DFT results

Task: estimate the r²SCAN result for N interstitial at the (111) intrinsic stacking fault in Pt [Fm-3m, cubic] (remark: not checked against measurements).
Answer: segregation energy at the lowest-energy site in the fault (negative = bound) -0.214 eV

Q: What does r²SCAN ΔSCF give for the C-C pair (C_O–C_O) in monoclinic ZrO₂ [P2₁/c, monoclinic] (charge -2, on the O site with 4 Zr at 2.15 to 2.27 Å and the O site with 3 Zr at 2.05 to 2.16 Å, atom: Zr with 5 O at 2.04 to 2.51 Å and 2 C at 2.13 to 2.19 Å, 2.1 Å from the defect) (remark: such values missed their lab check, which had only other elements; less sure, as charge may have moved towards the hole)?
A: The Zr 3d core-level shift (CLS) referenced to the ideal bulk crystal is -2.17 eV and the final-state relaxation contribution to the Zr 3d BE shift from the perfect-lattice value is -0.52 eV.

Q: What does transition-state theory on optB88-vdW//r²SCAN+rVV10 give for MoO2Br2 adsorbed on β-Si3N4(0001) with 6.0 OH and 6.0 NH per nm² (1.50 nm² cell, gas at 10 Pa) (remark: not checked against measurements; the slab has a lower form)?
A: The base-10 logarithm of the equilibrium fractional coverage of the intact adsorbate at 250 °C, without reactions is -6.7.

Q: What does ωB97M-V/SMD//B3LYP-D4 give for the scission by aqueous OH⁻ of the Ta–N bond in a TaO(OH)₂-NHTaO(OH)₂ cluster modeling the oxidized surface of tantalum nitride (3 further explicit waters, etchant at 1 mol/L, hydrolysis) (remark: this method missed its lab check; the change with temperature is unreliable; the metal has fewer neighbors than in many solids, so may react far more easily than its film; the metal may hold too few waters; ωB97M-V's barriers on metals are below measured ones; forms with a further bridge, which can be much lower, were left out)?
A: The maximum Gibbs energy rise from the reactants or any minimum to a later transition state at 80 °C is 35.1 kJ/mol and the log₁₀(k_TST/s⁻¹) per bond (80 °C, [etchant] = 1 M) is 7.7.